When the reaction GeH4(g) → GeH3* + H* (dissociative adsorption) at the two atoms of one dimer (bare Si and bare Si) on clean Si(001)-2×1, with one Ge atom in the nearest like top site that isn't bonded to the site (2.36 nm² cell) is calculated with transition-state theory on rev-vdW-DF2//r²SCAN+rVV10 (remark: r2SCAN+rVV10 missed its lab check on barriers), the log10(k/s⁻¹) from the adsorbed state at 800 °C is 10.4 and the log10(k/s⁻¹) from the adsorbed state at 1000 °C is 10.7.